Computed values

r2SCAN meta-GGA run on ZnWO4 (P2/c) finished: density = 7.90 g/cm³, energy above competing phases = -55 meV/atom, cohesive energy = 5.59 eV/atom [lab value: density 7.872 g/cm³ (wolframite, 298 K, X-ray diffraction)]